Simulation summary

[rev-vdW-DF2] amorphous Al2O3 with 7.2 OH per nm², band of the O-H stretch of OH bonded to Al (one mode per cell) at the reacting site before the step O-H* + SiMe3(NMe2) → O-SiMe3* + HNMe2, 1.1 nm² cell (remark: such values missed their lab check in r2SCAN+rVV10; one small patch, and a learned potential made the glass): ω_harm = 3761 cm^-1
[r2SCAN+rVV10] α-cristobalite SiO2(101) with 4.9 single silanols per nm², band of the skeletal bend at N bonded to two C and Si (mixed with the skeletal bend at Si bonded to two C, N and O; one mode per cell) at the reacting site after the step O-H* + SiMe2(NMe2)2 → O-SiMe2(NMe2)* + HNMe2, 1.6 nm² cell (remark: such values missed their lab check in r2SCAN+rVV10; the product may have lower forms; less sure, as it couples to atoms that were held): ω_harm = 420 cm^-1, harmonic vibrational frequency upon H-to-D isotopic substitution = 380 cm^-1
[rev-vdW-DF2] bare monoclinic HfO₂ (1̄11) slab, band of the Mo-O stretch of O bonded to Hf and Mo (the higher in wavenumber of 2 such; one mode per cell) at the reacting site after the step MoO2Cl2 → MoO2Cl* + Cl*, 1.3 nm² surface cell (remark: such values missed their lab check in r2SCAN+rVV10; the product may have lower forms): ω_harm = 904 cm^-1
[r²SCAN] silicon-I, lithium interstitial defect neighboring an oxygen interstitial defect, charge +1, Cs symmetry, local vibrational mode: the 2nd highest of 4: harmonic vibrational wavenumber = 594 cm^-1, harmonic frequency calculated in the 64-atom host supercell with one k-point = 605 cm^-1
[PBEsol] β-Si₃N₄(0001) with 6.0 NH₂/nm² and 6.0 NH/nm², band of the rock of NH2 bonded to Hf and Si (mixed with the twist of NH2 bonded to Hf and Si; one mode per cell) at the reacting site after the step N-H* + Hf(OMe)4 → N-Hf(OMe)3* + MeOH, 1.5 nm² surface cell (remark: such values missed their lab check in r2SCAN+rVV10; the product may have lower forms; less sure, as it couples to atoms that were held): ω_harm = 832 cm^-1
[rev-vdW-DF2] hydrogen-terminated germanium (100)-(2×1) with one hydrogen atom at each end of every dimer, band of the umbrella of CH3 bonded to N (6 modes per cell) at the reacting site after the step Ge-H* + Hf(NMe2)4 → Ge-Hf(NMe2)3* + HNMe2, 1.3 nm² surface cell (remark: the product may have lower forms): mean harmonic wavenumber weighted by IR intensity = 1406 cm^-1
[rev-vdW-DF2] (101̄0) surface of AlN with one NH₂ group bonded to each outermost aluminum and one hydrogen atom to each outermost nitrogen, band of the Hf-Cl stretch of Cl bonded to Hf (one mode per cell) at the reacting site after the step N-H* + HfCl4 → N-HfCl3* + HCl, 0.9 nm² surface cell (remark: the product may have lower forms; less sure, as it couples to atoms that were held): ω_harm = 351 cm^-1